Computed values

| formula | space group | system | functional | remark | result |
|---|---|---|---|---|---|
| ZrSiO4 | I41/amd | +1.5% biaxial strain in the (100) plane | PBE | - | calculated Eg (direct) 4.709 eV |
| intermetallic Rh2CuAl5 | Pm | - | PBEsol | - | crystallographic density Dx 6.009 g/cc; average distance from each atom to its closest neighbor 2.550 angstrom; lattice constant a 4.416 angstrom; lattice constant b 2.906 angstrom; unit-cell parameter c 8.914 angstrom; ∠(a, c) of the conventional cell 102.5 deg |
| Ta3Mn3Sb2 (tantalum manganese antimonide) | Pmm2 | - | PET-OMat-S (machine-learned potential) | - | modulus of rigidity (Hill average) 60.17 GPa; E_VRH 150.8 GPa |
| Cu2SnMoTe6 (copper tin molybdenum telluride) | R3 | - | RPBE | - | calculated VBM–CBM gap 0.00 eV |
| CdZnGa4O8 (cadmium zinc gallium oxide) | F-43m | - | MS2 | - | electron effective mass 0.21 m_e |
| SnSi11 (tin silicide) | P3m1 | - | MACE-MPA-0 (machine-learned potential) | - | mean atomic volume 21.6 A^3/atom |
| PdCo5 | P-6m2 | - | LAK | - | electronic DOS in a window of about ±0.2 eV centered on the Fermi energy 0.702 states/eV per atom; degree of spin polarisation around EF -67.95 %; maximum local spin moment 1.990 μ_B |
| PtSb4 (platinum antimonide) | Ccce | - | r²SCAN | - | mean atomic volume 25.5 A^3/atom |
| MgSn2GeO4 | Cm | - | r²SCAN | - | calculated Eg (direct) 1.365 eV |
| InAl5N6 (indium aluminum nitride) | P3m1 | - | HSE06@PBE | - | calculated VBM–CBM gap 2.63 eV |
| manganese selenide | P63/mmc | - | PBEsol | - | maximum local spin moment 3.744 μ_B |
| ordered Ge1.5Si1.5N4 | Pm | (001) biaxial strain, ε = -0.8% | r²SCAN | - | strain energy 2.139 meV atom⁻¹; avg. in-plane stress (+ = tension) -3.458 GPa |
| ZnNiSb2 | P-3m1 | - | PET-OMat-S (machine-learned potential) | without LO-TO splitting | highest Γ-point phonon frequency 211 cm^-1 |
| Ru2NiSi6 (ruthenium nickel silicide) | I4/mmm | - | PET-OMat-S (machine-learned potential) | without LO-TO splitting | highest Γ-point phonon frequency 335 cm^-1 |
| BST50 | P4mm | - | rSCAN | - | electron effective mass 0.63 m_e |
| SnGe6Pb | Pm | -1% biaxial strain in the (100) plane | MACE-MPA-0 (machine-learned potential) | - | mean atomic volume 26.6 A^3/atom |